Computed values

r2SCAN+rVV10 run on TiSn₂S₃Se₃ in #146, sheet, 1 layer (remark: doubtful) finished: ionization energy = 6.35 eV